With r2SCAN, we obtain for Ga4PN3 [P-43m] a mixing energy relative to GaN and GaP in the F-43m structure of 223.0 meV/atom.